Na6LaSb3 [Immm]; AMSET without the carriers' screening of phonons (r²SCAN's bands fitted to HSE06's, with spin-orbit coupling); fraction of electron scattering due to polar phonons in the pure crystal at 900 K 99 %; best-to-worst-axis S²σ ratio at 900 K from AMSET, at the electron concentration that maximizes the best-axis S²σ 9.7; n-type PF_max at 900 K (AMSET, best axis) 11.4 μW/(cm K²); σ (AMSET, n_e = 10¹⁹ cm⁻³, T = 900 K) 14 S/cm; electron mobility at n = 10¹⁹ cm⁻³ and 900 K (AMSET) 9 cm²/Vs